Computed values

crystal & symmetry & functional & remark & net spin moment [Bohr magnetons per atom] \\
\hline
manganese copper phosphide MnCuP & No. 62 & HSE06 & - & 0.0 \\
barium magnesium hydride Ba$_{6}$Mg$_{7}$H$_{26}$ & No. 71 & r2SCAN & - & 0.0 \\
lithium rhodium titanium oxide LiRhTiO$_{4}$ & No. 6 & r2SCAN & - & 0.0 \\
CoMoTeO$_{6}$ & No. 18 & r²SCAN+U+rVV10 & - & 0.0 \\
Al(OH)$_{2}$F·2H$_{2}$O & No. 58 & r²SCAN+rVV10 & - & 0.0 \\
lithium strontium indium arsenide LiSrInAs$_{2}$ & No. 156 & r2SCAN & - & 0.0 \\
Cs3CuSe2 & R-3c & PBE & - & 0.0 \\
Ca$_{2}$P$_{2}$S$_{6}$ & No. 14 & r2SCAN & - & 0.0 \\
cesium gold arsenide CsAuAs$_{2}$ & No. 148 & r2SCAN & - & 0.0 \\
rhenium beryllium boride Re$_{6}$BeB$_{2}$ & No. 60 & r2SCAN & - & 0.0 \\
NaBiTi$_{2}$O$_{6}$ (sodium bismuth titanate) & No. 146 & r²SCAN+rVV10 & - & 0.0 \\
Mg$_{2}$SiS$_{4}$ & No. 82 & PBE & - & 0.0 \\
barium manganese titanium oxide Ba$_{2}$MnTiO$_{6}$ & No. 160 & r²SCAN+U & - & 0.0 \\
CsLuHf2O6 & P-3m1 & HSEsol & - & 0.0 \\
LuZrNS$_{2}$ & No. 14 & HSE06 & - & 0.0 \\
LuRhO3 & Pnma & r2SCAN & - & 0.0 \\
scandium ruthenium silicide ScRu$_{2}$Si & No. 225 & r2SCAN & - & 0.0 \\
BaB$_{2}$C$_{2}$ & No. 140 & r2SCAN & - & 0.0 \\
intermetallic NiIr & No. 194 & r2SCAN & - & 0.7 \\
strontium beryllium oxide SrBe$_{3}$O$_{4}$ & No. 190 & r²SCANh & - & 0.0 \\
Sm$_{3}$O$_{3}$I$_{2}$Cl & No. 67 & PBE & 4f moments left out & 0.0 \\
calcium manganese oxide Ca$_{5}$Mn$_{2}$O$_{7}$ & No. 166 & r²SCAN+U & - & 0.0 \\
r-BS & R-3m & r²SCAN+rVV10 & - & 0.0 \\
intermetallic Zr$_{4}$RuRh & No. 97 & r2SCAN & - & 0.0 \\